Computed values

| compound | symmetry | system | functional | Seebeck coefficient α for a doping density of 1e+18/cm³ at 900 K [μV K⁻¹] | Seebeck coefficient α for a doping density of 1e+19/cm³ at 900 K [μV K⁻¹] | Seebeck coefficient α for a doping density of 1e+20/cm³ at 900 K [μV K⁻¹] | Seebeck coefficient α for a doping density of 1e+21/cm³ at 900 K [μV K⁻¹] |
|---|---|---|---|---|---|---|---|
| PdMg2O4 | Imma, no. 74 | hole transport | HSE06 + spin-orbit coupling | 789 | 590 | 392 | 198 |
| ordered Mg0.5Cd0.5Se | Pmc2_1, no. 26 | hole transport | r2SCAN + spin-orbit coupling | 716 | 518 | 322 | 148 |